Calculated properties

When 10^15 cm⁻³ Mg-doped GaN from growth at 750 °C and anion share 1 is calculated with our DFT code (r2SCAN), the Fermi level at 300 K is 0.298 eV and the acceptor ionization energy is 0.218 eV. We ran VASP (PBEsol with hybrid band edges) on GeO2 grown in a hydrogen ambient (10^0 bar, 1000 °C, anion share 0.9) with Ga at a doping level of 10^15.8 cm⁻³ and given a post-growth anneal at 1000 °C (remark: hydrogen from H2 or its compound with the anion, whichever gives it the lower chemical potential) and found that its Fermi level at 300 K is 0.557 eV, its log₁₀ solid solubility (cm⁻³) is 18.45 and its supersaturation Δμ is -1.31 eV. When ZnO grown in a hydrogen ambient (10^0 bar, 1150 °C, anion share 0.95) with Li at a doping level of 10^18.1 cm⁻³ and given a post-growth anneal at 900 °C is calculated with our DFT code (r2SCAN) (remark: hydrogen from H2 or its compound with the anion, whichever gives it the lower chemical potential), the Fermi level at 300 K is 0.172 eV, the acceptor ionization energy is 0.234 eV, the log₁₀ solid solubility (cm⁻³) is 21.07 and the supersaturation Δμ is -1.41 eV.